Computed values

At the HSE06 level, rhombohedral Ba<sub>4</sub>HfO<sub>6</sub> (No. 167) shows a net magnetic moment μ of 0.00 Bohr magnetons per atom.
According to r2SCAN, thortveitite-type Y<sub>2</sub>Si<sub>2</sub>O<sub>7</sub> has a net magnetic moment μ of 0.00 Bohr magnetons per atom.
According to r²SCAN+rVV10, tetragonal ordered HgTe0.25Se0.25S0.5 (I-4) has a net magnetic moment μ of 0.00 Bohr magnetons per atom.
According to HSE06, tetragonal SmBi<sub>3</sub>O<sub>4</sub>Cl<sub>4</sub> (No. 99) (remark: 4f moments left out) has a net magnetic moment μ of 0.00 Bohr magnetons per atom.
At the r2SCAN level, triclinic RhZr<sub>7</sub>O<sub>16</sub> (No. 1) (remark: the magnetic order is undecided) shows a net magnetic moment μ of 0.04 Bohr magnetons per atom.
According to r2SCAN, tetragonal Sc<sub>2</sub>ZnGe<sub>2</sub> (No. 127) has a net magnetic moment μ of 0.00 Bohr magnetons per atom.
According to r2SCAN, rhombohedral MgCdTeSe (No. 160) has a net magnetic moment μ of 0.00 Bohr magnetons per atom.
At the r²SCAN+U level, triclinic calcium manganese pyrophosphate (P-1, #2) shows a net magnetic moment μ of 0.00 Bohr magnetons per atom.
At the r2SCAN level, tetragonal LiSrN (No. 131) shows a net magnetic moment μ of 0.00 Bohr magnetons per atom.
According to r²SCANh, Ag7Cd4CrSi4S16 (P1) has a net magnetic moment μ of 0.16 Bohr magnetons per atom.
At the r²SCAN+rVV10 level, cubic LaTiO<sub>3</sub> (No. 221) shows a net magnetic moment μ of 0.00 Bohr magnetons per atom. When LaTiO3 (phase not stated) is measured, the saturation moment per atom is 0.0014 μB (4.2 K, weak ferromagnet).
According to r2SCAN, tetragonal La<sub>3</sub>ZrIn<sub>12</sub> (No. 123) has a net magnetic moment μ of 0.00 Bohr magnetons per atom.